Calculated properties

Task: estimate the HISS result for Cs2AgCuO4 (Amm2).
Answer: calculated E$_{g}$^dir 3.950 eV

Task: estimate the HSEsol result for the (11-20) surface of CuBiS2 (R-3m) (10.4 Å film).
Answer: calculated E$_{g}$^dir 1.283 eV
Measurements on bulk CuBiS2 (Pnma) find a band gap of 1.65 eV (approximate value).

Task: estimate the r2SCAN+D3(BJ) result for a nanosheet of Sn$_{2}$S$_{3}$Se (C2/m) (number of layers: 1).
Answer: calculated E$_{g}$^dir 1.510 eV

Q: What does r²SCAN give for the (110) surface of CsTiSeS2 (P-1) (13.7 Å film)?
A: The calculated E$_{g}$^dir is 0.524 eV.

Task: estimate the HISS result for a nanosheet of Re$_{2}$SSe$_{2}$Te (P$\bar{1}$) (number of layers: 1).
Answer: calculated E$_{g}$^dir 2.163 eV and directionally averaged hole effective mass (harmonic mean) 0.740 m_e

Task: estimate the HSE06 result for the (010) facet of BaAgSbSe$_{3}$ (P2$_{1}$/m) (12.7 Å thick film).
Answer: calculated E$_{g}$^dir 1.782 eV

Task: estimate the HSEsol result for Cd$_{3}$HgS$_{3}$Se (Cm).
Answer: calculated E$_{g}$^dir 1.290 eV and directionally averaged hole effective mass (harmonic mean) 0.297 m_e

Q: What does r²SCAN give for the (110) surface of Mg2ZnN2 (I4/mmm) (13.3 Å film)?
A: The calculated E$_{g}$^dir is 1.198 eV.

Task: estimate the HSEsol result for the (110) facet of CuSbTe (Pnma) (8.2 Å thick film).
Answer: calculated E$_{g}$^dir 1.228 eV

Q: What does MS1 give for the (100) facet of GaAlSb$_{2}$ (Pmn2$_{1}$) (13.0 Å thick film)?
A: The calculated E$_{g}$^dir is 1.356 eV.

Task: estimate the r²SCAN result for the (010) facet of potassium dititanate (C2/m) (7.5 Å thick film).
Answer: calculated E$_{g}$^dir 4.031 eV

Task: estimate the PBEsol result for a (100)-oriented slab of AgBS$_{2}$ (film thickness ~13 Å, plane indexed on the ordered lattice).
Answer: calculated E$_{g}$^dir 1.500 eV

Q: What does LAK give for B$_{3}$N$_{2}$As (I$\bar{4}$m2)?
A: The calculated E$_{g}$^dir is 1.721 eV.

Task: estimate the HSE12s result for a nanosheet of Hf$_{2}$PtSe$_{3}$Te$_{3}$ (Cm) (2-layer-thick film) (remark: doubtful: the cells may differ in a second way, such as a distortion that only some of them made, so their differences needn't come from the stated change).
Answer: calculated E$_{g}$^dir 0.789 eV

Q: What does HSE06 give for the (100) surface of GaAlNAs (Pmn21) (5.2 Å film)?
A: The calculated E$_{g}$^dir is 1.909 eV.

Task: estimate the r²SCAN result for the (110) facet of CsAuC$_{2}$ (P4/mmm) (13.4 Å thick film).
Answer: calculated E$_{g}$^dir 1.946 eV